Simulation summary

[r²SCAN] tetragonal V₆Ga₂C (I4/mmm), -0.75% biaxial strain in the (100) plane (remark: doubtful: the cells may differ in a second way, such as a distortion that only some of them made, so their differences needn't come from the stated change): density of states within about 0.2 eV of the Fermi level = 0.712 states/eV per atom, energy relative to the unstrained cell = -1.558 meV/atom, mean in-plane stress, positive in tension = 0.702 GPa